First-principles data

We ran r2SCAN on monoclinic YNa3Si6O15 (space group C2/m) and found that its phonon MFP at 50% of cumulative κ_L at 300 K from the Boltzmann transport equation with r2SCAN is 22.6 nm and its relative weight of four-phonon processes in the scattering of heat-conducting phonons at 300 K (r2SCAN Boltzmann transport) is 15.0 %.
We ran r2SCAN on monoclinic IrY2O6 (space group P2_1/c) and found that its phonon MFP at 50% of cumulative κ_L at 300 K from the Boltzmann transport equation with r2SCAN is 33.7 nm, its relative weight of four-phonon processes in the scattering of heat-conducting phonons at 300 K (r2SCAN Boltzmann transport) is 6.9 % and its r2SCAN lattice thermal conductivity for 50 nm grains normalized to the bulk value at 300 K is 60 %.
When trigonal Ga2Mn2S5 (space group P-3m1) is calculated with r2SCAN+rVV10, the phonon MFP at 50% of cumulative κ_L at 300 K from the Boltzmann transport equation with r2SCAN is 32.6 nm and the relative weight of four-phonon processes in the scattering of heat-conducting phonons at 300 K (r2SCAN Boltzmann transport) is 10.7 %.
When monoclinic lithium vanadium disulfide (space group C2/m) is calculated with r2SCAN, the phonon MFP at 50% of cumulative κ_L at 300 K from the Boltzmann transport equation with r2SCAN is 16.1 nm and the relative weight of four-phonon processes in the scattering of heat-conducting phonons at 300 K (r2SCAN Boltzmann transport) is 12.4 %.
When InAl11O17 (space group P63/mmc) is calculated with r2SCAN, the phonon MFP at 50% of cumulative κ_L at 300 K from the Boltzmann transport equation with r2SCAN is 17.2 nm, the mean κ_lat at 300 K with no phonon–isotope scattering (r2SCAN phonon BTE) is 7.00 W/(m·K) and the relative weight of four-phonon processes in the scattering of heat-conducting phonons at 300 K (r2SCAN Boltzmann transport) is 9.0 %.
When monoclinic Cr3FeTb4O12 (space group P2_1/c) is calculated with r2SCAN+rVV10, the phonon MFP at 50% of cumulative κ_L at 300 K from the Boltzmann transport equation with r2SCAN is 89.0 nm and the relative weight of four-phonon processes in the scattering of heat-conducting phonons at 300 K (r2SCAN Boltzmann transport) is 6.2 %.
When orthorhombic ordered Bi2Se1.5S1.5 (space group Pmc2_1) is calculated with r2SCAN+rVV10, the phonon MFP at 50% of cumulative κ_L at 300 K from the Boltzmann transport equation with r2SCAN is 15.8 nm, the mean κ_lat at 300 K with no phonon–isotope scattering (r2SCAN phonon BTE) is 0.99 W/(m·K), the relative weight of four-phonon processes in the scattering of heat-conducting phonons at 300 K (r2SCAN Boltzmann transport) is 9.3 % and the r2SCAN Boltzmann-transport lattice thermal conductivity κ_l along the best-conducting direction at 300 K is 1.66 W/(m·K).
When tetragonal Hf2Ba2Ge3O12 (space group I4_1/acd) is calculated with r2SCAN, the phonon MFP at 50% of cumulative κ_L at 300 K from the Boltzmann transport equation with r2SCAN is 81.2 nm and the relative weight of four-phonon processes in the scattering of heat-conducting phonons at 300 K (r2SCAN Boltzmann transport) is 9.2 %.
We ran r2SCAN on monoclinic LuGdO3 (space group C2) and found that its phonon MFP at 50% of cumulative κ_L at 300 K from the Boltzmann transport equation with r2SCAN is 131.6 nm and its relative weight of four-phonon processes in the scattering of heat-conducting phonons at 300 K (r2SCAN Boltzmann transport) is 2.5 %.
We ran r2SCAN on orthorhombic WTa2Dy2CaN6 (space group Pnma) and found that its phonon MFP at 50% of cumulative κ_L at 300 K from the Boltzmann transport equation with r2SCAN is 59.9 nm and its relative weight of four-phonon processes in the scattering of heat-conducting phonons at 300 K (r2SCAN Boltzmann transport) is 2.8 %.
We ran r2SCAN+rVV10 on tetragonal MnRbP (space group P4/nmm) and found that its phonon MFP at 50% of cumulative κ_L at 300 K from the Boltzmann transport equation with r2SCAN is 54.9 nm and its relative weight of four-phonon processes in the scattering of heat-conducting phonons at 300 K (r2SCAN Boltzmann transport) is 9.0 %.
We ran r2SCAN on monoclinic ordered HgAs1.5P0.5 (space group P2_1) and found that its phonon MFP at 50% of cumulative κ_L at 300 K from the Boltzmann transport equation with r2SCAN is 38.7 nm, its mean κ_lat at 300 K with no phonon–isotope scattering (r2SCAN phonon BTE) is 0.60 W/(m·K) and its relative weight of four-phonon processes in the scattering of heat-conducting phonons at 300 K (r2SCAN Boltzmann transport) is 21.0 %.
When WO2 (space group Pbcn) is calculated with r2SCAN, the phonon MFP at 50% of cumulative κ_L at 300 K from the Boltzmann transport equation with r2SCAN is 41.0 nm and the relative weight of four-phonon processes in the scattering of heat-conducting phonons at 300 K (r2SCAN Boltzmann transport) is 1.5 %.
When BaSnGeSbAs (space group Pmm2) is calculated with r2SCAN, the phonon MFP at 50% of cumulative κ_L at 300 K from the Boltzmann transport equation with r2SCAN is 30.2 nm and the relative weight of four-phonon processes in the scattering of heat-conducting phonons at 300 K (r2SCAN Boltzmann transport) is 11.3 %.
We ran r2SCAN on Ce2O2Se (space group Pnnm) and found that its phonon MFP at 50% of cumulative κ_L at 300 K from the Boltzmann transport equation with r2SCAN is 7.5 nm and its relative weight of four-phonon processes in the scattering of heat-conducting phonons at 300 K (r2SCAN Boltzmann transport) is 10.3 %.
When triclinic Al3Ga3Os5Ru4Si9 (space group P-1) (temperature: 300) is calculated with r2SCAN, the phonon MFP at 50% of cumulative κ_L at 300 K from the Boltzmann transport equation with r2SCAN is 78.6 nm.